Calculated properties

GFN1-xTB (tight binding) run on TiSi6C7 (R3m), -0.75% biaxial strain in the (0001) plane finished: CBM effective mass = 1.71 m_e
PW91 run on AlGaB2N4 (Amm2), uniaxial strain ∥ [001]: -2% finished: CBM effective mass = 0.68 m_e
PBEsol run on In3Al2GaSe6, 2D sheet, same cell size and shape as In3Al2GaS6 (remark: doubtful) finished: CBM effective mass = 0.47 m_e
r2SCAN run on YScGa4N6 (Cm) finished: CBM effective mass = 0.48 m_e
PW91 run on Ga3AlP3As (R3m), -4.5% (11-20) biaxial strain finished: CBM effective mass = 0.35 m_e
PBE+D3(BJ) run on In2AlPAs2 (Cm), at p = 8 GPa finished: CBM effective mass = 0.09 m_e
r2SCAN run on In2Ga2SeTe3 (Fmm2), -1.5% (100) biaxial strain (remark: doubtful: the gap is so narrow that the bands may be inverted) finished: CBM effective mass = 0.20 m_e
r²SCAN+D3(BJ) run on WSeTe (P-6m2), -0.75% (0001) biaxial strain finished: CBM effective mass = 0.44 m_e
r2SCAN run on Sc3Y2Al3N8 (Cm), -1.6% (010) biaxial strain finished: CBM effective mass = 0.44 m_e
PBEsol run on Na2PdC2 (P-3m1), +1.2% (0001) biaxial strain finished: CBM effective mass = 0.21 m_e
LDA run on ScLaInAlO6 (R3) finished: CBM effective mass = 0.45 m_e
PBE run on TlBiS2 (R-3m) finished: CBM effective mass = 0.17 m_e
PBE run on ordered AlAs0.5Sb0.5 (Pmn2_1) finished: CBM effective mass = 0.37 m_e
r²SCAN+rVV10 run on PbGe3Se4 (Pm), (001)-plane biaxial strain: +3%, cell clamped out of plane finished: CBM effective mass = 0.32 m_e
PW91 run on HgIn2As2Br2 (C2), +1.12% shear strain between [001] and [010] finished: CBM effective mass = 0.23 m_e
PBEsol run on BaPbZr2O6 (Amm2), (001)-plane biaxial strain: +4.5%, cell clamped out of plane finished: CBM effective mass = 0.88 m_e
PBEsol run on TiMoN2O2 (C2/m), +1% (010) biaxial strain finished: CBM effective mass = 0.85 m_e
LDA run on SnZnO2 (P4mm), at p = 4.5 GPa finished: CBM effective mass = 0.39 m_e
PBEsol run on Pb2ZrTiO6 (Pmm2), +1% (001) biaxial strain (remark: doubtful) finished: CBM effective mass = 1.03 m_e
PBEsol+U run on cubic perovskite BaTiO3 finished: CBM effective mass = 0.63 m_e; vs measured: BaTiO3 (P4mm): electron mass = 6.5 m_e (n-type)
revPBE run on PbSeO4 (C2/c) finished: CBM effective mass = 0.97 m_e
MS2 run on ordered Si0.5Ge0.5 (C2/c), at p = 2 GPa (remark: doubtful) finished: CBM effective mass = 0.26 m_e
PBEsol run on ordered W0.5Mo0.5O3 (P4cc), uniaxial strain ∥ [001]: +0.75% (remark: doubtful) finished: CBM effective mass = 0.24 m_e
PBEsol run on Mg4Zn3O7 (Cm), -1.5% uniaxial strain along [001] finished: CBM effective mass = 0.28 m_e
PBE run on CdS (P63mc), +1% biaxial strain in the (10-10) plane finished: CBM effective mass = 0.12 m_e; vs measured: unstrained CdS (phase not stated): electron mass = 0.21 m_e (weighted average over directions)
mBJ run on SrSnF4 (P2_1) finished: CBM effective mass = 1.09 m_e
PBE run on ordered In0.5Ga0.5Te, 2D sheet finished: CBM effective mass = 0.13 m_e
PBE+D3(BJ) run on Ga5PAs4 (R3m), +1.5% biaxial strain in the (0001) plane, other dimensions held finished: CBM effective mass = 0.03 m_e
PBEsol run on cubic PbHfO3 finished: CBM effective mass = 0.27 m_e
PBE+U run on CdTaVO6 (P-1), P-1 order with 67% unlike pairs (remark: doubtful) finished: CBM effective mass = 3.06 m_e
GLLB-SC run on ordered Hf0.75Ti0.25Se2, 2D sheet, ε_yy = +1%, other strain components zero, y in-plane and ⊥ shortest lattice vector finished: CBM effective mass = 0.50 m_e
PBE run on Cd3HgZn2Se6 (Cm), same cell size and shape as Cd3HgZn2S6 finished: CBM effective mass = 0.07 m_e